compound	system	method	remark	result
amorphous HfO2 with 6.7 OH per nm²	reaction O-H* + Hf(NMe2)4 → O-Hf(NMe2)3* + HNMe2 (Hf(NMe2)4 = tetrakis(dimethylamido)hafnium) at a full inhibitor layer of hexanethiol (bound by HexSH + OH* → C6H13S* + H2O; 4.2 per nm²), less one molecule per cell,, 1.19 nm² cell, gas at 10 Pa	transition-state theory on r2SCAN+rVV10	not checked against measurements; from a constrained structure, not a true saddle; one patch of a glass that a learned potential made; the top may be a constrained point on the way into the layer; with estimated vibrations	log10 of the rate constant of the reaction from the adsorbed state in s⁻¹ (250 °C) -4.9
clean TiN(100)	MoCl5 adsorbed on a full inhibitor layer of iodoethane (bound by EtI → C2H5* + I*; 1.7 per nm²), less one molecule per cell,, 1.78 nm² cell, gas at 10 Pa	transition-state theory on optB88-vdW//r2SCAN+rVV10	not checked against measurements; its electronic state is in doubt; the inhibitors move aside, over an unknown barrier; with estimated vibrations	log10 of the equilibrium fractional coverage by the intact molecule, ignoring reactions (400 °C) 0.0
α-cristobalite SiO2(101) with 4.9 OCH3 per nm²	reaction SiMe3(NMe2) → SiMe3* + NMe2* (opening one of the surface's Si-O bonds; SiMe3(NMe2) = (dimethylamino)trimethylsilane), 1.63 nm² cell, gas at 10 Pa	transition-state theory on HSE06-D3(BJ)//r2SCAN+rVV10	r2SCAN+rVV10 missed its lab check on sticking probabilities; a higher saddle may lie on the way; a lower, reacted state exists; an unconfirmed saddle; from a constrained structure, not a true saddle; with estimated vibrations	log10 of the rate constant of the reaction from the adsorbed state in s⁻¹ (250 °C) -22.7
bare W(110)	reaction Mo(MeCp)(CO)2(NO) → Mo(MeCp)(CO)2(NO)* (between the inhibitors; Mo(MeCp)(CO)2(NO) = dicarbonyl(methylcyclopentadienyl)(nitrosyl)molybdenum) at a full inhibitor layer of butanethiol (bound by BuSH → C4H9S* + ½ H2; 6.1 per nm²), less one molecule per cell,, 1.48 nm² cell, gas at 10 Pa	transition-state theory on optB88-vdW//r2SCAN+rVV10	not checked against measurements; from a constrained structure, not a true saddle; the reference layer relaxed to a lower form; the top may be a constrained point on the way into the layer; with estimated vibrations	Arrhenius activation energy of the reaction from the adsorbed state (250 °C) 1.58 eV; log10 of the rate constant of the reaction from the adsorbed state in s⁻¹ (250 °C) -3.2; log10 of the reverse rate constant in s⁻¹ (250 °C) -6.6; log10 of the reaction probability per collision (250 °C) -14.0